Calculated properties

| crystal | space group | theory | remark | result |
|---|---|---|---|---|
| BiInS₂ | C2/c | HSE06 + SOC | - | intrinsic Seebeck coefficient at 300 K -1 μV K⁻¹; intrinsic Seebeck coefficient at 600 K -3 μV K⁻¹; intrinsic Seebeck coefficient at 900 K -4 μV K⁻¹ |
| BiRe₂O₆ | C2/c | r2SCAN + SOC | The undoped crystal's own electrons and holes change the coefficient by 10 μV/K or more up to 10²¹ per cm³ at 300 K, up to 10²¹ at 600 K and up to 10²¹ at 900 K, and the second set's often at heavier doping and lower temperature too. Those values, of which some even have their sign reversed, hang on the overlap, and on giving electrons and holes the same relaxation time. r2SCAN can close a real gap. HSE06 gives these bands no gap | thermoelectric power of the undoped crystal along its least conducting principal axis at 600 K 7 μV K⁻¹ |
| Ge₅As₂Te₈ | P3̄m1 | HSE06 + SOC | - | intrinsic Saa(600 K) 119 μV K⁻¹; intrinsic Saa(900 K) 87 μV K⁻¹ |
| Ag4HfTe4 | I-42m | r2SCAN + SOC | - | intrinsic Seebeck coefficient at 900 K 28 μV K⁻¹ |
| Bi₄GeTe₆S | P3̄m1 | r2SCAN + SOC | The undoped crystal's own electrons and holes change the coefficient by 10 μV/K or more up to 10¹⁹ per cm³ at 300 K, up to 10²⁰ at 600 K and up to 10²⁰ at 900 K, and the second set's often at heavier doping and lower temperature too. Those values, of which some even have their sign reversed, hang on the gap, and on giving electrons and holes the same relaxation time. r2SCAN can close a real gap. HSE06 gives these bands a gap of 0.06 eV | intrinsic Saa(300 K) -23 μV K⁻¹; intrinsic Saa(600 K) -27 μV K⁻¹; intrinsic Saa(900 K) -48 μV K⁻¹; Seebeck coefficient Sc of the undoped material at 300 K 39 μV K⁻¹; Seebeck coefficient Sc of the undoped material at 600 K 258 μV K⁻¹; Seebeck coefficient Sc of the undoped material at 900 K 187 μV K⁻¹ |
| zirconium diphosphide | Pnma | HSE06 + SOC | - | intrinsic Seebeck coefficient at 300 K -1 μV K⁻¹ |
| LaTeCl | P4/nmm | HSE06 + SOC | - | intrinsic Saa(600 K) -179 μV K⁻¹; intrinsic Saa(900 K) -152 μV K⁻¹; Seebeck coefficient Sc of the undoped material at 600 K -180 μV K⁻¹; Seebeck coefficient Sc of the undoped material at 900 K -139 μV K⁻¹ |
| Ge7Si25 | P1 | r2SCAN + SOC | The undoped crystal's own electrons and holes change the coefficient by 10 μV/K or more up to 10¹⁸ per cm³ at 600 K and up to 10¹⁹ at 900 K, and the second set's often at heavier doping and lower temperature too. Those values hang on the gap, and on giving electrons and holes the same relaxation time. r2SCAN usually makes a gap too narrow. HSE06 gives these bands a gap of 1.03 eV | intrinsic Seebeck coefficient at 300 K 0 μV K⁻¹; intrinsic Seebeck coefficient at 600 K 1 μV K⁻¹; intrinsic Seebeck coefficient at 900 K 14 μV K⁻¹ |
| YCuOS | P4/nmm | r2SCAN + SOC | - | intrinsic Saa(900 K) -651 μV K⁻¹; Seebeck coefficient Sc of the undoped material at 900 K -890 μV K⁻¹ |
| BaIrIn₄ | Pmma | HSE06 + SOC | - | intrinsic Sbb(300 K) 2 μV K⁻¹; intrinsic Sbb(600 K) 5 μV K⁻¹ |
| BiInS₃ | P2₁/m | r2SCAN + SOC | The undoped crystal's own electrons and holes change the coefficient by 10 μV/K or more up to 10¹⁸ per cm³ at 900 K, and the second set's often at heavier doping and lower temperature too. Those values hang on the gap, and on giving electrons and holes the same relaxation time. r2SCAN usually makes a gap too narrow. HSE06 gives these bands a gap of 1.39 eV | thermoelectric power of the undoped crystal along its least conducting principal axis at 600 K -38 μV K⁻¹ |
| ordered InSe₀.₇₅S₀.₂₅ | P6₃mc | r2SCAN + SOC | The undoped crystal's own electrons and holes change the coefficient by 10 μV/K or more up to 10¹⁸ per cm³ at 900 K, and the second set's often at heavier doping and lower temperature too. Those values hang on the gap, and on giving electrons and holes the same relaxation time. r2SCAN usually makes a gap too narrow. HSE06 gives these bands a gap of 1.25 eV | intrinsic Seebeck coefficient at 900 K -228 μV K⁻¹ |
| ordered GeTe₀.₈Se₀.₂ | C2/m | r2SCAN + SOC | The undoped crystal's own electrons and holes change the coefficient by 10 μV/K or more up to 10¹⁸ per cm³ at 300 K, up to 10¹⁹ at 600 K and up to 10²⁰ at 900 K, and the second set's often at heavier doping and lower temperature too. Those values hang on the gap, and on giving electrons and holes the same relaxation time. r2SCAN usually makes a gap too narrow. HSE06 gives these bands a gap of 0.27 eV | undoped Seebeck coefficient along the best-conducting direction at 600 K 94 μV K⁻¹; undoped Seebeck coefficient along the best-conducting direction at 900 K 58 μV K⁻¹ |
| LiLaGe₂ | Pnma | HSE06 + SOC | - | intrinsic Sbb(900 K) 4 μV K⁻¹ |
| Ca3GeO | Pnma | r2SCAN + SOC | The undoped crystal's own electrons and holes change the coefficient by 10 μV/K or more up to 10¹⁸ per cm³ at 600 K and up to 10¹⁹ at 900 K, and the second set's often at heavier doping and lower temperature too. Those values hang on the gap, and on giving electrons and holes the same relaxation time. r2SCAN usually makes a gap too narrow. HSE06 gives these bands a gap of 0.65 eV | intrinsic Saa(600 K) 8 μV K⁻¹ |
| BaGe2P2 | P42mc | HSE06 + SOC | - | intrinsic Saa(600 K) -170 μV K⁻¹ |
| Nb₂Co₂GaBi | I4̄2d | HSE06 + SOC | - | intrinsic Saa(600 K) -18 μV K⁻¹; intrinsic Saa(900 K) -215 μV K⁻¹; Seebeck coefficient Sc of the undoped material at 600 K -308 μV K⁻¹; Seebeck coefficient Sc of the undoped material at 900 K -287 μV K⁻¹ |
| LaInGeS4 | P21 | r2SCAN + SOC | - | Seebeck coefficient S of the undoped material at 900 K along the axis of second-highest conductivity -466 μV K⁻¹ |
| Ta₂PdSe₂S₄ | C2/m | HSE06 + SOC | - | undoped Seebeck coefficient along the best-conducting direction at 900 K -3 μV K⁻¹ |
| YNbPd₂Sn₂ | Pmn2₁ | r2SCAN + SOC | The undoped crystal's own electrons and holes change the coefficient by 10 μV/K or more up to 10¹⁹ per cm³ at 600 K and up to 10²⁰ at 900 K, and the second set's often at heavier doping and lower temperature too. Those values, of which some even have their sign reversed, hang on the gap, and on giving electrons and holes the same relaxation time. HSE06 gives these bands a gap of 0.54 eV | intrinsic Seebeck coefficient at 600 K -86 μV K⁻¹; intrinsic Seebeck coefficient at 900 K -67 μV K⁻¹ |
| AgSnAsTe₃ | P2₁/m | HSE06 + SOC | - | undoped Seebeck coefficient along the best-conducting direction at 600 K 176 μV K⁻¹; undoped Seebeck coefficient along the best-conducting direction at 900 K 77 μV K⁻¹ |
| antimony telluride | C2/m | HSE06 + SOC | - | undoped Seebeck coefficient along the best-conducting direction at 600 K -5 μV K⁻¹; undoped Seebeck coefficient along the best-conducting direction at 900 K -24 μV K⁻¹; Seebeck coefficient S of the undoped material at 600 K along the axis of second-highest conductivity 13 μV K⁻¹ |
| NaCd4P3 | R-3m | HSE06 + SOC | - | intrinsic Seebeck coefficient at 300 K -819 μV K⁻¹ |
| CaRhIn₄ | Pmma | r2SCAN + SOC | The undoped crystal's own electrons and holes change the coefficient by 10 μV/K or more up to 10²⁰ per cm³ at 300 K, up to 10²¹ at 600 K and up to 10²¹ at 900 K, and the second set's often at heavier doping and lower temperature too. Those values hang on the overlap, and on giving electrons and holes the same relaxation time. HSE06 gives these bands no gap | Seebeck coefficient Sc of the undoped material at 300 K 1 μV K⁻¹; Seebeck coefficient Sc of the undoped material at 600 K 1 μV K⁻¹; Seebeck coefficient Sc of the undoped material at 900 K 2 μV K⁻¹ |
| SrAgScTe₃ | P2₁/m | r2SCAN + SOC | The undoped crystal's own electrons and holes change the coefficient by 10 μV/K or more up to 10¹⁸ per cm³ at 600 K and up to 10¹⁹ at 900 K, and the second set's often at heavier doping and lower temperature too. Those values hang on the gap, and on giving electrons and holes the same relaxation time. r2SCAN usually makes a gap too narrow. HSE06 gives these bands a gap of 0.81 eV | intrinsic Seebeck coefficient at 300 K 83 μV K⁻¹; intrinsic Seebeck coefficient at 600 K 9 μV K⁻¹; intrinsic Seebeck coefficient at 900 K -7 μV K⁻¹ |
| open-framework Si (Si24) | Cmcm | r2SCAN + SOC | The undoped crystal's own electrons and holes change the coefficient by 10 μV/K or more up to 10¹⁹ per cm³ at 900 K, and the second set's often at heavier doping and lower temperature too. Those values hang on the gap, and on giving electrons and holes the same relaxation time. r2SCAN usually makes a gap too narrow. HSE06 gives these bands a gap of 1.03 eV | Seebeck coefficient Sc of the undoped material at 600 K 9 μV K⁻¹; Seebeck coefficient Sc of the undoped material at 900 K -67 μV K⁻¹ |
| GaS | P-6m2 | r2SCAN + SOC | - | intrinsic Saa(900 K) -814 μV K⁻¹; Seebeck coefficient Sc of the undoped material at 900 K 836 μV K⁻¹ |
| ZnInGeAs₃ | Cm | HSE06 + SOC | - | intrinsic Seebeck coefficient at 300 K -278 μV K⁻¹; intrinsic Seebeck coefficient at 600 K -161 μV K⁻¹; intrinsic Seebeck coefficient at 900 K -126 μV K⁻¹ |
| TaNiB₂ | Pnma | HSE06 + SOC | - | intrinsic Saa(300 K) 1 μV K⁻¹; intrinsic Saa(600 K) 2 μV K⁻¹ |
| Ca3SnTe4 | P4/mmm | r2SCAN + SOC | The undoped crystal's own electrons and holes change the coefficient by 10 μV/K or more up to 10¹⁸ per cm³ at 900 K, and the second set's often at heavier doping and lower temperature too. Those values hang on the gap, and on giving electrons and holes the same relaxation time. r2SCAN usually makes a gap too narrow. HSE06 gives these bands a gap of 0.86 eV | intrinsic Saa(300 K) 160 μV K⁻¹; Seebeck coefficient Sc of the undoped material at 300 K -1124 μV K⁻¹ |
| BaCuScTe₃ | Cmcm | r2SCAN + SOC | The undoped crystal's own electrons and holes change the coefficient by 10 μV/K or more up to 10¹⁹ per cm³ at 600 K and up to 10¹⁹ at 900 K, and the second set's often at heavier doping and lower temperature too. Those values hang on the gap, and on giving electrons and holes the same relaxation time. r2SCAN usually makes a gap too narrow. HSE06 gives these bands a gap of 0.60 eV | intrinsic Saa(600 K) 5 μV K⁻¹ |
| MgAs₄ | P4₁2₁2 | r2SCAN + SOC | The undoped crystal's own electrons and holes change the coefficient by 10 μV/K or more up to 10¹⁸ per cm³ at 900 K, and the second set's often at heavier doping and lower temperature too. Those values hang on the gap, and on giving electrons and holes the same relaxation time. r2SCAN usually makes a gap too narrow. HSE06 gives these bands a gap of 1.45 eV | intrinsic Saa(600 K) -34 μV K⁻¹ |